First-principles data

Task: estimate the r²SCAN molecular dynamics result for one impact of a neutral 8 eV He atom on bare W(100) (incident along the normal, on a line that passes 0.19 Å from W 1.5 Å below the top and 0.21 Å from W 4.7 Å below the top, slab at 0 K) (remark: not checked against measurements; one trajectory, not a mean).
Answer: number of substrate bonds left broken 0.00